{"compound": "gaseous LiH⁺", "system": "doublet, in loosely held pieces, cation of: lithium hydride", "method": "ωB97X-D3(BJ)", "Li-H distance [Å]": 2.290}